formula  symmetry  theory  result
Ga3Br5  C2/m  r2SCAN+rVV10  calculated minimum direct band gap 2.50 eV
CsFeSiO$_{4}$  P6$_{3}$, no. 173  HSE06 hybrid DFT  calculated minimum direct band gap 4.61 eV
CsBPO$_{4}$F  P3, no. 143  HSEsol  calculated minimum direct band gap 7.58 eV; crystallographic density D$_{x}$ 3.51 g/cc; formation energy with respect to competing phases 39 meV per atom
Ti$_{2}$O$_{3}$(NO$_{3}$)$_{2}$  C2/m, no. 12  r2SCAN+U+rVV10  calculated minimum direct band gap 3.12 eV